Calculated properties

Task: estimate the r2SCAN+rVV10 result for CO2 adsorbed on Si(111), with one Cl on each top Si atom (coverage 0.87 per nm², intact).
Answer: shortest non-bonded adsorbate C to surface Cl distance 3.33 Å and largest change in C–O bond distance upon adsorption 0.001 Å